Computed values

At the r2SCAN+D3(BJ) level, a substitutional iodine impurity at the sulfur site (IS) in Bi2Cu2LaS2O4 (#12) (1 out of 8) shows a lattice parameter along the a axis of 5.567 Å, a lattice parameter b of 5.567 Å, a c-axis lattice parameter of 12.32 Å, a doped-site bond distance d_avg, averaged over the 4 nearest neighbours of 2.919 Å and an atomic volume change ΔΩ/Ω_0 of 2.540 %.

According to DFT (r2SCAN), HfCoFeSi2 (#119) has a lattice parameter along the a axis of 3.765 Å and a c-axis lattice parameter of 9.318 Å.

According to DFT (r2SCAN), Cu4Sr2GeP3 (#115) has a lattice parameter along the a axis of 4.139 Å and a c-axis lattice parameter of 9.971 Å.

According to hybrid DFT (HSE06), a substitutional manganese impurity at the tantalum site (MnTa) in M'-TaYO4 (#13) (1 out of 4) has a lattice parameter along the a axis of 5.057 Å, a lattice parameter b of 5.439 Å, a c-axis lattice parameter of 5.257 Å, a doped-site bond distance d_avg, averaged over the 6 nearest neighbours of 1.908 Å and an atomic volume change ΔΩ/Ω_0 of -2.377 %.

At the DFT (r2SCAN) level, a substitutional cadmium impurity at the indium site (CdIn) (site 2 of 3) in In4Pd3RhSr2 (#21) (1 out of 12) shows a lattice parameter along the a axis of 6.457 Å, a lattice parameter b of 6.481 Å, a c-axis lattice parameter of 11.03 Å, a doped-site bond distance d_avg, averaged over the 4 nearest neighbours of 2.760 Å and an atomic volume change ΔΩ/Ω_0 of -0.140 %.

At the hybrid DFT (HSE06) level, MgF2 (Pbcn) shows a lattice parameter along the a axis of 4.599 Å, a lattice parameter b of 5.566 Å and a c-axis lattice parameter of 5.055 Å.

According to DFT (r2SCAN), C substituting for Ge (4-fold site) in Sn2Ge3SiN8 (Imm2) (1 in 6) has a lattice parameter along the a axis of 5.840 Å and a lattice parameter b of 6.092 Å.

According to DFT (r2SCAN), FeVP (#62) has a lattice parameter along the a axis of 5.863 Å, a lattice parameter b of 3.461 Å, a c-axis lattice parameter of 6.631 Å, a ρ of 6.800 g/cc, an average distance from each atom to its closest neighbor of 2.273 Å and a mean bond length at the V site for 15-fold coordination of 2.700 Å.